DFT results

Within EV93, C10H6Se2 (P-1) is found to have a calculated direct gap Eg,dir of 2.527 eV. AgAlP2SeS5 (P1) was studied in DFT-LDA, where its calculated direct gap Eg,dir equals 1.994 eV. Sn2SeTe (Pmn21) (+2.4% uniaxial strain along [100], other dimensions held) was studied in evGW@r2SCAN, where its calculated direct gap Eg,dir equals 1.140 eV. Within DD-r2SCANH, WInO4 (P-3m1) is found to have a calculated direct gap Eg,dir of 6.569 eV. HfO2 (Fm-3m) (on the lattice of NpO2) was studied in HSE, where its calculated direct gap Eg,dir equals 4.783 eV. As measured, unstrained HfO2 (phase not stated) has a smallest direct gap of 5.9 eV. Within M05-2X, WOBr2I2 (P1) is found to have a calculated direct gap Eg,dir of 3.190 eV. SnPbMg2Se2Te2 (P3m1) ((0001) biaxial strain, ε = -2%) was studied in HSE, where its calculated direct gap Eg,dir equals 2.081 eV, its median optical transition energy equals 4.600 eV, its ΔE vs. the undeformed cell equals 5.762 meV atom⁻¹ and its direction-averaged in-plane stress σip (positive for tension) equals -1.522 GPa. Pb4ZnSe4Te (P3m1) was studied in HSE, where its calculated direct gap Eg,dir equals 1.459 eV. C2H4Sb4 (Cc) (under 1.5 GPa) was studied in GW (G0W0 from r2SCAN), where its calculated direct gap Eg,dir equals 1.132 eV. Zn2LaBiO6 (R-3) was studied in evGW@r2SCAN (remark: doubtful: differences from other cells or methods may come from unequal k-meshes, smearings or other settings), where its calculated direct gap Eg,dir equals 4.505 eV. KInS2 (Pna21) (+2% biaxial strain in the (100) plane, other dimensions held) was studied in HSE, where its calculated direct gap Eg,dir equals 3.004 eV. Within HSE, Ca2CdPSb (Cmc21) (-1% uniaxial strain along [100]) is found to have a calculated direct gap Eg,dir of 1.367 eV. ordered MgSnP1.5Sb0.5 (C2) was studied in HSE, where its calculated direct gap Eg,dir equals 1.512 eV. Within HSE, LaHfSbO6 (P312) ((11-20) biaxial strain, ε = -1%) is found to have a calculated direct gap Eg,dir of 5.281 eV, a median optical transition energy of 11.04 eV, a ΔE vs. the undeformed cell of 1.998 meV atom⁻¹ and a direction-averaged in-plane stress σip (positive for tension) of -2.151 GPa. Within HSE, Hg2ZnSeTe2 (P3m1) (under 2 GPa) is found to have a calculated direct gap Eg,dir of 0.208 eV. In4GaB2P7 (Imm2) (+3% biaxial strain in the (010) plane) was studied in HSE, where its calculated direct gap Eg,dir equals 1.110 eV and its median optical transition energy equals 4.836 eV.